First-principles data

Q: What does PET-OMat-S (machine-learned potential) give for Ag$_{2}$Cu$_{3}$NiSn$_{2}$ intermetallic in Pm (remark: without LO-TO splitting)?
A: The highest zone-center phonon frequency is 195 cm⁻¹.

Task: estimate the r2SCAN result for the magnesium zinc oxide MgZn$_{3}$O$_{4}$ in I$\bar{4}$2m.
Answer: volume 11.8 Å³ per atom